Computed values

At the DFT (PBEsol) level, the Σ51 (1 1 10)[1-10] symmetric tilt grain boundary in bcc Nb (remark: the same calculation in r2SCAN missed its lab check) shows a grain-boundary energy, γGB of 0.896 J/m^2.
According to DFT (PBEsol), the asymmetric 35.4° grain boundary (1 -4 1)/(-11 -4 5) (Σ27) in L12 Al3Lu (remark: not checked against measurements) has a grain-boundary energy γGB of 1.07 J/m^2.
According to DFT (r2SCAN), the (22-45)[1-100] symmetric tilt grain boundary in hcp Ru (remark: this method missed its lab check) has a grain-boundary energy γGB of 1.995 J/m^2 and an excess volume divided by interface area, δV of 0.30 Å.
According to DFT (r2SCAN), the Σ5 (740)/(810)[001] asymmetric tilt grain boundary in diamond-cubic Si (remark: not checked against measurements) has a grain-boundary energy, γGB of 0.434 J/m^2 and a V_exc/A of 0.12 Å.
At the DFT (PBEsol) level, the asymmetric (-6 6 5)/(-7 7 1) boundary in a 24.7° [110] tilt bicrystal of CsCl-type NiAl (remark: not checked against measurements; a lower structure may exist) shows a grain-boundary energy γGB of 1.27 J/m^2.
At the DFT (r2SCAN) level, the asymmetric 33.6° grain boundary (-2 -13 5)/(-3 -3 2) (Σ33) in fcc Rh (remark: not checked against measurements) shows a grain-boundary energy γGB of 1.64 J/m^2.
At the RPBE level, the (311) twin interface in C11b-type MoSi2 (remark: not checked against measurements) shows a grain-boundary energy, γGB of 2.033 J/m^2.
At the hybrid DFT (HSE06) level, the (-201) twin boundary of monoclinic ZrO2 (remark: not checked against measurements) shows a grain-boundary energy, γGB of 1.409 J/m^2.
At the DFT (PBEsol) level, the Σ33 (225)[1-10] STGB in CsCl-type IrAl (remark: not checked against measurements) shows a grain-boundary energy, γGB of 1.322 J/m^2.
At the RPBE level, the asymmetric 48.2° grain boundary (5 -7 1)/(-1 -1 1) (Σ15) in L12 Ni3Si (remark: not checked against measurements) shows a grain-boundary energy γGB of 1.09 J/m^2.
According to DFT (PBEsol), the Σ29 (423)[11-2] symmetric tilt grain boundary in fcc Al (remark: the same calculation in r2SCAN missed its lab check) has a grain-boundary energy, γGB of 0.575 J/m^2.
According to hybrid DFT (HSE06), the Σ11 (77-1)/(-5-57)[1-10] asymmetric tilt grain boundary in diamond-cubic Ge (remark: not checked against measurements; a lower structure may exist; may depend on the cell's size) has a grain-boundary energy, γGB of 0.523 J/m^2.
According to DFT (r2SCAN), the (10-13) TB in TaN (WC structure) (remark: not checked against measurements) has a grain-boundary energy γGB of 2.235 J/m^2 and an excess volume divided by interface area, δV of 0.31 Å.
According to RPBE, the Σ67(972)[-111] symmetric tilt grain boundary of fcc Cu (remark: the same calculation in r2SCAN missed its lab check) has a grain-boundary energy, γGB of 0.733 J/m^2.
At the RPBE level, the Σ67 (972)[-111] symmetric tilt grain boundary in bcc Mo (remark: the same calculation in r2SCAN missed its lab check) shows a grain-boundary energy, γGB of 1.817 J/m^2.
According to DFT (r2SCAN), the Σ5 (210)[001] symmetric tilt grain boundary in rutile SnO2 (remark: not checked against measurements; may depend on the cell's size) has a grain-boundary energy, γGB of 1.432 J/m^2 and a V_exc/A of 0.12 Å.
At the RPBE level, the asymmetric 43.1° grain boundary (3 -15 5)/(13 -9 3) (Σ37) in fcc Ir (remark: not checked against measurements) shows a grain-boundary energy γGB of 1.72 J/m^2.
According to DFT (PBEsol), CSL Σ3 asymmetric tilt grain boundary (11-1)/(-1-15), common axis [1-10], in fcc silver (remark: the same calculation in r2SCAN missed its lab check; a lower structure may exist; may depend on the cell's size; the boundary is a wide layer) has a grain-boundary energy, γGB of 0.522 J/m^2.
At the DFT (r2SCAN) level, the (201) TB in NiSi (MnP structure) (remark: not checked against measurements) shows a grain-boundary energy γGB of 0.798 J/m^2 and an excess volume divided by interface area, δV of 0.06 Å.
At the RPBE level, the (32-53) twin boundary in A3 Zr (remark: the same calculation in r2SCAN missed its lab check; a lower structure may exist; may depend on the cell's size) shows a grain-boundary energy, γGB of 0.596 J/m^2.
At the DFT (PBEsol) level, the θ-CuAl2 (-7 -3 2)/(1 -3 2) 83° asymmetric GB (remark: not checked against measurements) shows a grain-boundary energy γGB of 0.36 J/m^2.
At the DFT (r2SCAN) level, the Σ43 (335)[1-10] symmetric tilt grain boundary in CsCl-type RuAl (remark: not checked against measurements) shows a grain-boundary energy γGB of 1.422 J/m^2 and an excess volume divided by interface area, δV of 0.26 Å.
At the RPBE level, the asymmetric 52.2° grain boundary (3 -4 0)/(2 -11 10) (Σ75) in bcc Ta (remark: not checked against measurements; may depend on the cell's size) shows a grain-boundary energy γGB of 1.2 J/m^2.
At the DFT (PBEsol) level, the asymmetric 43.2° grain boundary (5 -8 4)/(-10 -2 1) (Σ35) in fluorite AuAl2 (remark: not checked against measurements) shows a grain-boundary energy γGB of 0.93 J/m^2.